Calculated properties

HSE06 gives a nearest-neighbor Y(Hf)–P(Si) pair in tetragonal HfSiO4 (No. 141) (charge +1, spin 1/2, about Cs symmetry, nucleus: O with 1 Si at 1.59 Å, 1 Hf at 2.12 Å and 1 Y at 2.35 Å, 2.52 Å from the atom with the most spin) a principal ¹⁷O hyperfine value (smallest in size) of 3.69 MHz, a principal ¹⁷O hyperfine value (middle in size) of 4.20 MHz, a principal ¹⁷O hyperfine value (largest in size) of -11.5 MHz and a core-polarization part of the isotropic ¹⁷O hyperfine coupling of 4.28 MHz.
HSE06 on r²SCAN geometries predicts that AlN:C (P63mc, [C] = 1.3×10²¹ cm⁻³, 2.78% of Al sites) (periodic array of neutral dopants, at the undoped r2SCAN lattice, site symmetry m, no spin-orbit coupling) (remark: not checked against measurements) has a calculated mean energy of the second-lowest minority-spin impurity band in the gap (above the valence band edge) of 5.45 eV, a calculated bottom of the second-lowest minority-spin impurity band in the gap (above the valence band edge) of 5.30 eV, a calculated top of the second-lowest minority-spin impurity band in the gap (above the valence band edge) of 5.52 eV, a filling of the second-lowest minority-spin impurity band in the gap of 0.0 %, a share on C of the second-lowest minority-spin impurity band in the gap of 45 % and a share on C's neighbors of the second-lowest minority-spin impurity band in the gap of 11 %.
HSE06 gives the point defect Mo(Si) in 4H-SiC (4H polytype, charge -1, spin 3/2, on the quasi-cubic site of Si, about Cs symmetry, nucleus: Mo with 4 C at 2.05 to 2.09 Å, part of the defect and with the most spin) (remark: transition-metal guests' couplings missed their lab check; the orbital term is left out, and may be large) an isotropic ⁹⁵Mo hyperfine coupling a of 43.5 MHz and an axial ⁹⁵Mo hyperfine coupling b (A∥ = a + 2b) of -7.32 MHz.
r²SCAN+rVV10//rev-vdW-DF2 gives CH3CH(CH3)O* dissociation to CH3CHCH3* and O* on C54-phase TiSi2(131) with mixed Si/Ti termination (indexed with a < b < c) (remark: the same calculation in rev-vdW-DF2 missed its lab check) an activation barrier from the adsorbed reactant of 0.93 eV.